Simulation summary

1. Fe2Co3 [I4/mmm], (105) surface: DFT (r2SCAN) work function 4.88 eV